{"compound": "rhombohedral In3B4N4P3", "space_group": "R3m", "method": "MS-B86bl", "density of states N(E) averaged over approximately EF ± 0.4 eV [states/eV per atom]": 0.123}
{"compound": "rhombohedral Sn2Cu3Ag3", "space_group": "R3m", "system": "under 1.5 GPa", "method": "r2SCAN", "cell parameter a [angstrom]": 4.514, "c [angstrom]": 22.17, "density [g/cm³]": 9.569, "mean nearest-neighbour distance [angstrom]": 2.712, "shortest Ag–X distance (X in the first shell) [angstrom]": 2.661, "longest center-to-vertex distance in the Ag coordination polyhedron [angstrom]": 3.320}